Computed values

We ran ωB97M-V//ωB97X-D3(BJ) on loss of a neutral Cl atom from gaseous NiCl⁻ to give Ni⁻ (remark: not checked against measurements; the double hybrid and the other functionals disagree; a ground state's spin is unsure) and found that its 0 K dissociation energy is 4.28 eV.

When the unimolecular decomposition NbFCl$_{4}$⁻ → Cl + NbFCl$_{3}$⁻ in vacuum is calculated with ωB97M-V//ωB97X-D3(BJ) (remark: not checked against measurements), the 0 K dissociation energy is 3.90 eV.